[rev-vdW-DF2//r2SCAN+rVV10] amorphous SiO2 surface with 1.4 free OH/nm², etch step (*O)2SiF2 + HF(g) + H2O(g) → (*O)SiF3 + *OH + H2O(g) (HF breaking the Si-O back bond, with H2O as the proton's relay; once the site has reacted with 1 HF), at the Si that starts bonded to F at 1.58, F at 1.58, O at 1.59 and O at 1.60 Å, whose 1.60 Å bond breaks, 1.45 nm² cell (remark: not checked against measurements; one patch of a glass that a learned potential made; one site of one small amorphous model; the surface is metastable, as it has a lower form): co-adsorption energy of both molecules before reaction (negative if bound) = -1.13 eV, reaction energy (from the separated reactants to the separated products) = -0.32 eV, reaction energy (from the separated reactants to the separated products, at the best site found) = -0.57 eV, reaction energy (from the separated reactants to the adsorbed products, before desorption) = -1.38 eV